| compound | symmetry | system | functional | formation energy [eV atom⁻¹] |
|---|---|---|---|---|
| K2SnTe5 | I4/mcm | - | r2SCAN+rVV10 | -0.6 |
| monoclinic Ba$_2$Mn$_3$CoAs$_4$ | C2/m | - | r²SCAN | -0.9 |
| tetragonal Pd$_6$In$_2$B | I4/mmm | - | r²SCAN | -0.5 |
| orthorhombic Rb$_3$ReO$_2$N$_2$ | Pmn2$_1$ | - | PBE | -1.0 |
| tetragonal Mn$_2$NBr | I$\bar{4}$2d | - | r²SCAN | -0.7 |
| orthorhombic Cr$_2$Te$_2$I | Pnma | - | r2SCAN+rVV10 | -0.5 |
| Ba4Nb2WMoO12 | I41/amd | - | r²SCAN | -2.9 |
| CoHfF6 | P21/c | - | r2SCAN+U | -3.4 |
| YRu3B2 | P6/mmm | - | PBE | -0.5 |
| tetragonal ThAsTe | P4/nmm | without spin polarization | r2SCAN+rVV10 | -1.4 |
| tetragonal Sr$_2$MnFeAs$_2$F$_2$ | P4$_2$/nmc | - | r²SCAN | -2.1 |
| Ba5AuSb3 | P63/mcm | - | r²SCAN | -1.2 |
| CsAgBr2 | P4/nmm | - | r2SCAN+rVV10 | -1.3 |
| tetragonal MnCoGa$_2$ | I4/mmm | - | r²SCAN | -0.2 |
| orthorhombic YCoSn | Pnma | - | PBEsol | -0.5 |
| triclinic Be$_2$(PO$_4$)F | P1 | - | r²SCAN | -2.8 |